*CH$_3$CH$_2$CH$_2$CH$_3$ → *CH$_3$CH$_2$CH$_2$CH$_2$ + *H on the Al/Ru-terminated RuAl(110) facet
functional: r2SCAN+rVV10//rev-vdW-DF2
remark: not checked against measurements; the slab's lower magnetic state isn't used
reaction energy at infinite separation of the adsorbed species: -0.36 eV

α-cristobalite SiO2(101) with 4.9 single silanols per nm², reaction O-Si(SiCl3)Cl2* + glycol → O-Si(SiCl3)Cl(OCH2CH2OH)* + HCl (co-reactant's ligand exchange; following O-H* + Si2Cl6 → O-Si(SiCl3)Cl2* + HCl; the grafted Si is bonded to one O of the surface; SiCl3 = trichlorosilyl), 1.63 nm² cell
functional: r2SCAN+rVV10
remark: not checked against measurements
ΔE$_{ads}$ of the pre-reaction complex (negative when bound): -1.11 eV
overall reaction energy ΔE (isolated reactants → isolated products): -0.42 eV
energy of the separated products relative to the separated reactants for the best site identified: -0.71 eV
ΔE$_{rxn}$ from separated reactants to products still adsorbed on the surface: -0.93 eV
ΔE for desorption of the volatile product: 0.51 eV